First-principles data

Q: What does hybrid DFT (HSE06) give for the vacancy–vacancy complex (V_N–V_B) in h-BN [No. 194] (remark: the host may rearrange around v_B–v_N(+2); v_B can rearrange into a lower defect)?
A: The binding energy (positive if they attract) (v_B(0) + v_N(+1) + h⁺ → v_B–v_N(+2)) is 3.79 eV.